Simulation summary

Formula & Method & Work of separation [J/m²] & Shortest distance across [Å] & Interface dipole [eV] \\
\hline
P-3m1 La2O3(0001) on Fm-3m HfO2(110), fit 2 & r2SCAN+rVV10 & 2.36 & 2.00 & -0.397 \\